First-principles data

When a neutral iron interstitial in tetragonal barium iron carbide (BaFe2C2) (I4/mmm) (25-atom cell) is calculated with GGA-PBEsol, the displacement d_max of the most displaced host atom is 0.446 Å.
When a neutral gallium interstitial in trigonal InGa7Se5S3 (P3m1) (48-atom cell) is calculated with r2SCAN+D3(BJ), the displacement d_max of the most displaced host atom is 0.374 Å.
We ran r²SCAN on neutral oxygen at an interstitial site in orthorhombic cesium platinum telluride (Cs2Pt3Te4) (Fmmm) (36-atom cell) and found that its displacement d_max of the most displaced host atom is 0.417 Å.
We ran r²SCAN on neutral nitrogen at an interstitial site in tetragonal intermetallic Pt4Cu3Sn (I4/mmm) (32-atom cell) and found that its displacement d_max of the most displaced host atom is 0.355 Å.
When neutral hydrogen at an interstitial site in triclinic Pb4Cd3SeTe6 (P-1) (28-atom cell) is calculated with r²SCAN, the displacement d_max of the most displaced host atom is 0.360 Å.
When a neutral F interstitial in ZnIn5Te8 (C2) (28-atom cell) is calculated with r²SCAN, the displacement d_max of the most displaced host atom is 0.308 Å.
When neutral antisite gold on the indium sublattice (site 2 of 3) in tetragonal intermetallic Pd4AuIn3 (P4/mmm) (32-atom cell) is calculated with r²SCAN, the displacement d_max of the most displaced host atom is 0.089 Å.
We ran r²SCAN on a neutral zirconium-site vacancy (site 1 of 2) in tetragonal zirconium lead oxide (Zr6Pb2O) (P4/mnc) (36-atom cell) and found that its displacement d_max of the most displaced host atom is 0.070 Å.
When neutral hydrogen at an interstitial site in trigonal magnesium cadmium zinc sulfide (Mg3Cd2ZnS6) (P3m1) (48-atom cell) is calculated with r²SCAN, the displacement d_max of the most displaced host atom is 0.805 Å.
We ran GGA-PBEsol on a neutral lanthanum interstitial in tetragonal lanthanum manganese platinum silicide (La2MnPt4Si3) (P-4m2) (30-atom cell) (remark: not the ground state) and found that its displacement d_max of the most displaced host atom is 2.253 Å.
When neutral hydrogen at an interstitial site in monoclinic In3Ga3PSb5 (Cm) (36-atom cell) is calculated with r²SCAN, the displacement d_max of the most displaced host atom is 0.709 Å.
We ran r²SCAN on a neutral Ga interstitial in Ba8ZnGa2 (P-1) (33-atom cell) and found that its displacement d_max of the most displaced host atom is 0.633 Å.